First-principles data

When P on Be's site in wurtzite BeO (space group P63mc) is calculated with G0W0@r2SCAN + r2SCAN relaxation energies (remark: the host's gap may be too narrow; not converged with the cell's size; not checked against measurements), the transition level ε(+/0) measured from the VBM is 6.65 eV, the transition level ε(0/−) measured from the VBM is 6.70 eV and the transition level ε(−/2−) measured from the VBM is 7.83 eV.

We ran HISS on C on O's site in monoclinic HfO2 (space group P21/c) (on the O site with 4 Hf neighbours at a mean 2.20 Å, net spin 0 μB at charge 0 and 1 μB at charge -1) (remark: one charge is never the lowest (negative U); this method missed its lab check) and found that its transition level ε(0/−) measured from the VBM is 3.40 eV and its transition level ε(0/−) measured down from the CBM is 3.18 eV.

When a Ta dopant on an Al site (Ta_Al) in alpha-aluminium fluoride is calculated with r2SCAN with HSE06 band edges (remark: spin-orbit coupling matters here, and is left out; less sure for a partly filled d or f shell; the host's gap may be too narrow), the transition level ε(+/0) measured from the VBM is 6.99 eV, the transition level ε(+/0) measured down from the CBM is 3.53 eV, the transition level ε(0/−) measured from the VBM is 9.21 eV and the transition level ε(0/−) measured down from the CBM is 1.30 eV.

We ran DD-RSH-CAM on interstitial Ta in zinc-blende BP (space group F-43m) (remark: a lower state may be missing; spin-orbit coupling matters here, and is left out; less sure for a partly filled d or f shell; a charge may not be stable; this method missed its lab check) and found that its transition level ε(2+/+) measured from the VBM is 0.15 eV and its transition level ε(2+/+) measured down from the CBM is 1.81 eV.

When a Zn interstitial (Znᵢ) in β-gallium(III) oxide (space group C2/m, no. 12) is calculated with DD-RSH-CAM + a hydrogenic model with r2SCAN's band mass (remark: a lower state may be missing; the host's gap may be too wide; this method missed its lab check), the transition level ε(2+/+) measured from the VBM is 5.62 eV, the transition level ε(2+/+) measured down from the CBM is 0.12 eV, the transition level ε(+/0) measured from the VBM is 5.71 eV and the transition level ε(+/0) measured down from the CBM is 0.03 eV.

We ran HSE06 on interstitial O in amorphous In-Ga-Zn-O with an In:Ga:Zn atomic ratio of 1:4:1 (at a site where it rests at charge 0 as a peroxide ion, with O bonded to In at 2.17 Å, In at 2.23 Å, and O bonded to Ga at 1.93 Å, Ga at 2.02 Å) (remark: a learned potential made the glass; not checked against measurements, and a related check on crystals missed; one site in one model) and found that its transition level ε(0/2−) measured from the VBM is 1.76 eV.

We ran r²SCAN on Fe on La's site in hexagonal La2O3 (space group P-3m1) (in its lowest form at each charge) (remark: not checked against measurements) and found that its transition level ε(+/0) measured from the VBM is 0.06 eV, its linear pressure coefficient of ε(+1/0) − E_VBM is -2 meV/GPa and its pressure derivative of the (+1/0) level depth below the conduction-band minimum is 4 meV/GPa.

When interstitial B in C (space group Fd-3m) (in its lowest form at each charge) is calculated with HSE06 (remark: a doubtful state), the transition level ε(+/0) measured from the VBM is 1.22 eV, the linear pressure coefficient of ε(+1/0) − E_VBM is 3 meV/GPa and the pressure derivative of the (+1/0) level depth below the conduction-band minimum is 3 meV/GPa.

When a Si dopant on an O site (Si_O) in t-zirconium dioxide is calculated with r2SCAN with HSE06 band edges (remark: an unsure finite-size correction; the host's gap may be too narrow), the transition level ε(6+/4+) measured from the VBM is 4.41 eV and the transition level ε(6+/4+) measured down from the CBM is 1.30 eV.

We ran HSE06 on a P dopant on an O site (P_O) in dysprosia (space group Ia-3, no. 206) (remark: the host's gap may be too narrow; not checked against measurements; 4f levels left out) and found that its transition level ε(+/−) measured from the VBM is 3.44 eV and its transition level ε(+/−) measured down from the CBM is 2.03 eV.

When substitutional Ge on the P site in freestanding single-layer black phosphorus is calculated with HSE06 (remark: such values missed their lab check), the transition level ε(0/−) measured from the VBM is 0.80 eV, the transition level ε(0/−) measured down from the CBM is 0.79 eV and the (0/-1) charge transition level relative to the vacuum level is -4.66 eV.

When Fe on In's site in zinc-blende InP (space group F-43m) (net spin 5 μB at charge 0 and 4 μB at charge -1) is calculated with DD-r2SCAN (remark: this level is far from its measurements), the transition level ε(0/−) measured from the VBM is 0.82 eV and the transition level ε(0/−) measured down from the CBM is 0.66 eV. In experiments on InP (F-43m), the defect level above the valence band is 0.73 eV (for Fe, acceptor) and the defect level below the conduction band is 0.64 eV (for Fe, deep acceptor, substitutional on In site, approximate).

We ran dielectric-dependent range-separated hybrid r2SCAN on free-standing 2H-MoSe₂ monolayer with Os at the Mo site (remark: such values missed their lab check) and found that its transition level ε(0/−) measured from the VBM is 2.13 eV, its transition level ε(0/−) measured down from the CBM is 0.30 eV and its (0/-1) charge transition level relative to the vacuum level is -3.85 eV.

We ran HSE06 on an Al dopant on a Zr site (Al_Zr) in HZO (space group P2₁, no. 4) (alloy with an ordered atomic arrangement) (remark: the host's gap may be too narrow; not checked against measurements) and found that its transition level ε(+/−) measured from the VBM is 1.33 eV and its transition level ε(+/−) measured down from the CBM is 4.41 eV.

When a vacancy of Pd in free-standing monolayer PdS2 (pentagonal) is calculated with r2SCAN+rVV10+SOC (remark: such values missed their lab check), the transition level ε(+/0) measured from the VBM is -0.31 eV, the transition level ε(+/0) measured down from the CBM is 1.73 eV, the (+1/0) charge transition level relative to the vacuum level is -6.06 eV, the transition level ε(0/−) measured from the VBM is 0.81 eV, the transition level ε(0/−) measured down from the CBM is 0.61 eV and the (0/-1) charge transition level relative to the vacuum level is -4.94 eV.

We ran HSE06 on a Ru dopant on a Ga site (Ru_Ga) in gallium phosphide (M_tot = 1 μ_B at q = 0, M_tot = 2 μ_B at q = -1) (remark: the spin is unsure) and found that its transition level ε(0/−) measured from the VBM is 1.38 eV and its transition level ε(0/−) measured down from the CBM is 0.88 eV.

We ran PBEsol on r2SCAN geometries on one excess Ni atom in hydrogenated a-SiN at 20 at.% H (averaged over the lowest-energy site in each cell) (remark: not checked against measurements; the glass is a bond-switching model; the guest binds to a flaw of the glass in some cells) and found that its transition level ε(2+/+) measured from the VBM is 0.27 eV and its transition level ε(0/−) measured from the VBM is 2.73 eV.

When an extra copper atom in a low-density model of amorphous SiO₂ (averaged over the lowest-energy site in each cell) is calculated with PBEsol on r2SCAN geometries (remark: not checked against measurements; the glass is a bond-switching model; inside a band), the transition level ε(2+/+) measured from the VBM is -0.31 eV.

We ran r2SCAN+rVV10 on interstitial Cu inside the layer in free-standing monolayer InSe (remark: depends on the cell's size; the same atoms are lower as another defect; such values missed their lab check) and found that its transition level ε(0/−) measured from the VBM is 1.90 eV, its transition level ε(0/−) measured down from the CBM is 0.17 eV and its (0/-1) charge transition level relative to the vacuum level is -4.37 eV.

When a vacancy of W beside O on Se's site in free-standing monolayer 2H-WSe2 is calculated with r2SCAN+rVV10+SOC (remark: such values missed their lab check), the transition level ε(+/0) measured from the VBM is -0.26 eV, the transition level ε(+/0) measured down from the CBM is 1.67 eV, the (+1/0) charge transition level relative to the vacuum level is -5.35 eV, the transition level ε(0/−) measured from the VBM is 0.64 eV, the transition level ε(0/−) measured down from the CBM is 0.77 eV and the (0/-1) charge transition level relative to the vacuum level is -4.44 eV.

We ran r2SCAN with HSE06 band edges on a Pt interstitial (Ptᵢ) in B-tantala (remark: a lower state may be missing; spin-orbit coupling matters here, and is left out; less sure for a partly filled d or f shell; an unsure finite-size correction; the host's gap is unsure) and found that its transition level ε(4+/2+) measured from the VBM is 2.58 eV and its transition level ε(4+/2+) measured down from the CBM is 2.16 eV.

We ran r2SCAN with HSE06 band edges on a P dopant on a S site (P_S) in cubic cadmium sulphide (space group F-43m, no. 216) (remark: may be too deep; a charge may not be stable; this method missed its lab check) and found that its transition level ε(2+/+) measured from the VBM is 0.35 eV and its transition level ε(2+/+) measured down from the CBM is 1.76 eV.

When an isolated Zn atom dissolved in bond-switching-generated amorphous SiO₂ of standard density (averaged over the lowest-energy site in each cell) is calculated with r2SCAN+rVV10 on r2SCAN geometries (remark: not checked against measurements; the glass is a bond-switching model), the transition level ε(2+/+) measured from the VBM is 2.40 eV and the transition level ε(+/0) measured from the VBM is 2.49 eV.

We ran r²SCAN on N on O's site in amorphous In-Ga oxide (In:Ga = 3:1) (at an O site originally bonded to In at 2.13 Å, In at 2.21 Å, In at 2.31 Å, In at 2.64 Å) (remark: a learned potential made the glass; not checked against measurements, and a related check on crystals missed; one site in one model) and found that its transition level ε(+/−) measured from the VBM is 1.02 eV.

We ran r2SCAN with HSE06 band edges on a Cr interstitial (Crᵢ) in alpha-silicon nitride (remark: a lower state may be missing; less sure for a partly filled d or f shell; the host's gap may be too narrow) and found that its transition level ε(2+/+) measured from the VBM is 2.08 eV, its transition level ε(2+/+) measured down from the CBM is 4.06 eV, its transition level ε(+/−) measured from the VBM is 5.31 eV and its transition level ε(+/−) measured down from the CBM is 0.83 eV.

When free-standing 2H-MoTe₂ monolayer with Re at the Mo site is calculated with r2SCAN+rVV10 (remark: such values missed their lab check), the transition level ε(+/0) measured from the VBM is 0.67 eV, the transition level ε(+/0) measured down from the CBM is 0.50 eV, the (+1/0) charge transition level relative to the vacuum level is -4.41 eV, the transition level ε(0/−) measured from the VBM is 1.27 eV, the transition level ε(0/−) measured down from the CBM is -0.09 eV and the (0/-1) charge transition level relative to the vacuum level is -3.81 eV.

We ran DD-r2SCAN on substitutional Co (Co_Si) in silicon (energetically preferred configuration in each charge state) and found that its transition level ε(−/2−) measured from the VBM is 0.97 eV, its linear pressure coefficient of ε(-1/-2) − E_VBM is 10 meV/GPa and its pressure derivative of the (-1/-2) level depth below the conduction-band minimum is -27 meV/GPa. In the lab, Si (Fd-3m) shows a defect level below the conduction band of 0.53 eV (for Co, acceptor, Co2- level).

When an additional copper atom in an amorphous SiOCN matrix containing 11% hydrogen (averaged over the lowest-energy site in each cell) is calculated with HSE06 on r2SCAN geometries (remark: not checked against measurements; the glass is a bond-switching model), the transition level ε(2+/+) measured from the VBM is 0.18 eV and the transition level ε(+/−) measured from the VBM is 3.13 eV.

We ran DD-RSH-CAM on a Rh dopant on a C site (Rh_C) in 3C-silicon carbide (space group F-43m, no. 216) (remark: a less sure level; less sure for a partly filled d or f shell) and found that its transition level ε(+/0) measured from the VBM is 2.39 eV and its transition level ε(+/0) measured down from the CBM is 0.06 eV.

We ran r²SCAN on an Ir dopant on an Al site (Ir_Al) in aluminum nitride (energetically preferred configuration in each charge state) (remark: not checked against measurements) and found that its transition level ε(+/0) measured from the VBM is 1.84 eV, its linear pressure coefficient of ε(+1/0) − E_VBM is 7 meV/GPa and its pressure derivative of the (+1/0) level depth below the conduction-band minimum is 35 meV/GPa.

We ran HSE06 on a Ru dopant on a Si site (Ru_Si) in sinoite (disilicon dinitride oxide) (remark: less sure for a partly filled d or f shell; a charge may not be stable; the host's gap may be too narrow) and found that its transition level ε(−/2−) measured from the VBM is 5.08 eV, its transition level ε(−/2−) measured down from the CBM is 1.52 eV, its transition level ε(2−/3−) measured from the VBM is 5.19 eV and its transition level ε(2−/3−) measured down from the CBM is 1.40 eV.

We ran DD-RSH-CAM + a hydrogenic model with r2SCAN's band mass on a Br dopant on an O site (Br_O) in zinc oxide (remark: the host's gap may be too wide; this method missed its lab check) and found that its transition level ε(+/0) measured from the VBM is 3.91 eV and its transition level ε(+/0) measured down from the CBM is 0.03 eV.